First-principles data

compound & case & theory & mean bond distance of the stretching bonds [angstrom] & Cartesian force constant of the bonded pair projected onto the bond axis [eV/Å²] & relative contribution of the named vibration to the band [%] \\
\hline
hydroxylated α-cristobalite SiO$_{2}$(101) (single silanols, 4.9 OH/nm²) & band of the N-C stretch of CH3 bonded to N (mixed with the C-C stretch of CH3 bonded to C; one mode per cell) at the reacting site before the step O-Hf(NEtMe)(OH)2* + H2O → O-Hf(OH)3* + HNEtMe (earlier: Hf(NEtMe)4 binds at O-H and loses NEtMe as HNEtMe, then H2O replaces the grafted group's NEtMe with OH, releasing HNEtMe (twice)), 1.6 nm² supercell & r²SCAN+rVV10 & 1.457 & 19.3 & 41 \\